According to RPBE//rev-vdW-DF2, SiHI3(ads) → SiI3(ads) + H(ads) on NiSi(111) with mixed Ni/Si termination (remark: further bonds break past the saddle; the reactant is unbound in this method, so this means little) has a transition-state energy relative to the adsorbed reactant of 0.19 eV.

At the CCSD(T)//ωB97X-D3(BJ) level, dissociative ionization of gaseous MoH5 into MoH4 + H⁺ + 2 e⁻ by electron impact (remark: not checked against measurements) shows a 0 K thermochemical limit for the reaction of 15.76 eV.